{"compound": "InGaZnO₄ (amorphous, quench rate = 3 K/ps)", "system": "Zn atom (bonded to 3 O; to 4 O without the defect; 3.18 Å from the defect) at interstitial H (charge -1; as a hydroxyl; nearest metals In at 2.5 Å, In at 2.5 Å, In at 2.7 Å, Zn at 2.8 Å and Zn at 2.8 Å)", "method": "LAK on r²SCAN geometries", "remark": "such values missed their lab check; a learned potential made the glass; it may ionize in a larger cell; metals trap two of the electrons, and in HSE06 such forms are almost never as stable as charge +1; includes a lasting rearrangement of the glass", "electric quadrupole interaction constant C_Q(⁶⁷Zn) [MHz]": 48.1}